First-principles data

Task: estimate the r²SCAN result for tetragonal Ba2YAgO4 (P4/mmm).
Answer: volume 20.2 Å³/atom

Task: estimate the an optimally tuned hybrid (PBE-based) result for wurtzite MgTe (P63mc).
Answer: tuned share of exact exchange at short range 43.3 % and spread of the Wannier function that it's tuned on 2.91 Å²